DFT results

Within DFT (r2SCAN), BaRu$_2$Sn$_2$B (space group P4/mmm) is found to have an average Bader volume of Ba of 25.9 Å^3, an average Bader volume of Ru of 18.5 Å^3, an average Bader volume of Sn of 24.8 Å^3 and an average Bader volume of B of 10.4 Å^3.